First-principles data

VP2O7 [P21], neutral O vacancy, site 2a at 0.28 0.86 0.01, O-rich by r2SCAN+U => E_f 3.21 eV
tetragonal AgZn2AlTe4 [I-42m, #121], point defect Va_{Al}[0], at the Al-rich extreme by r2SCAN+rVV10 => E_f 3.28 eV
LaGdHf2O7 [Imma], neutral Gd vacancy, Gd-rich by r2SCAN meta-GGA => E_f 12.53 eV
orthorhombic Ba2PdF6 [Cmce, #64], point defect Va_{F}[0], 16g site at (0.08, 0.16, 0.84), under F-rich conditions by r2SCAN meta-GGA => E_f 4.14 eV
Ba5Sb5As2 [C2/m], neutral As vacancy, As-rich by r2SCAN+rVV10 => E_f 0.25 eV
tetragonal Ca2FeAlPO3 [P4/nmm, #129], point defect Va_{Fe}[0], at the Fe-rich extreme by r2SCAN meta-GGA => E_f 1.15 eV
tetragonal BaNiS2 [P4/nmm, #129], point defect Va_{S}[0], 2a site (0.75, 0.25, 0), S-rich conditions by r2SCAN meta-GGA => E_f 1.34 eV
Ba5Mo2O10 [Cc], neutral Ba vacancy, site 4a at 0.01 0.32 0.88, Ba-rich by r2SCAN+U => E_f 2.94 eV
α-Zr2N2S, point defect Va_{N}[0], at the N-rich extreme by r2SCAN meta-GGA => E_f 2.81 eV
full-Heusler Ni2ZrSn, point defect Va_{Ni}[0], at the Ni-rich extreme by r2SCAN meta-GGA => E_f 0.09 eV
rhombohedral Sr3YRhO6 [R-3c, #167], point defect Va_{Rh}[0], at the Rh-rich extreme by r2SCAN meta-GGA => E_f 3.43 eV
orthorhombic Zn2AlO2N [Cmc2_1, #36], point defect Va_{N}[0], at the N-rich extreme by r2SCAN meta-GGA => E_f 3.56 eV
trigonal thulium oxysulfide [P-3m1, #164], point defect Va_{S}[0], at the S-rich extreme by r2SCAN meta-GGA => E_f 5.15 eV
monoclinic lithium azide [C2/m, #12], point defect Va_{N}[0], 4i, frac. coords. 0.38 0 0.26, μ_N at the N-rich limit by r2SCAN meta-GGA => E_f 0.63 eV
monoclinic CrP2O7 [P2_1, #4], point defect Va_{P}[0], 2a site (0.39, 0.32, 0.0), P-rich conditions by r2SCAN+U => E_f 9.89 eV
monoclinic Ni4GeSi3 [P2_1/m, #11], point defect Va_{Ge}[0], at the Ge-rich extreme by r2SCAN meta-GGA => E_f 1.36 eV